First-principles data

Li3PuSe3 (R-3) by r2SCAN shifted to the HSE06 gap -> calculated excess of the optical onset over the energy gap 0.09 eV, optical absorption edge at 10 μm⁻¹ (direct transitions only) 4.05 eV, 589 nm absorption coefficient due to k-conserving transitions 0.00 per μm, limiting efficiency of a 0.5-micrometre-thick solar cell based on the direct absorption spectrum 7.7 %
Y2Pt3InAl4 (P-4m2) by r²SCAN (remark: metallic, and in good metals electrons carry most of the heat) -> B/G 3.54, longitudinal sound velocity 4.42 km/s, shear wave velocity 2.00 km/s, mean sound speed 2.26 km/s, Debye temperature (Θ_D) 251 K, glass limit of κ_lat 0.66 W/m-K
AgAsS2 (P2_1/c) by r2SCAN+rVV10 -> EFG tensor eigenvalue V_zz for As -18.8 ×10²¹ V/m², As quadrupolar asymmetry parameter η_Q 0.38, modulus of the arsenic nuclear quadrupole coupling e²Qq/h 141 MHz, highest pure quadrupole resonance frequency of arsenic 72.3 MHz
Sn2CeTlBr8 (P2/m), 119Sn Mössbauer spectrum by r²SCAN -> Sn IS vs. CaSnO3 or SnO2 4.20 mm/s, Sn quadrupole splitting 0.34 mm/s, EFG tensor eigenvalue V_zz for Sn -3.95 ×10²¹ V/m², Sn quadrupolar asymmetry parameter η_Q 0.41